Calculated properties

Calculations on BaZnGeSe4 (Ama2) with r2SCAN+rVV10 and r2SCAN yield an effective longitudinal optical phonon frequency of 22 meV.
With r2SCAN+rVV10 and r2SCAN, we obtain for Sr6Se5 (C2/m, #12) an effective longitudinal optical phonon frequency of 23 meV.